Simulation summary

Compound & Space group & Method & Result \\
\hline
ScBiAl$_2$O$_6$ & P4/mmm, no. 123 & r2SCAN & volume 10.0 Å^3/atom \\
TiTaO$_4$ & R-3m, no. 166 & CHGNet 0.3.0 (machine-learned potential) & elastic stiffness c44 124.2 GPa; Poisson's ratio (Voigt–Reuss–Hill average) 0.357; speed of sound (longitudinal, polycrystalline) 6.681 km/s; S-wave velocity of the polycrystalline material 3.149 km/s; θ$_D$ from the mean sound velocity 489.5 K \\